Crystal	Symmetry	Theory	Energy of mixing from BAl3N3P and BIn3N3P in the Amm2 structure [meV/atom]
BAl2InN3P	Amm2	AM05	-13.25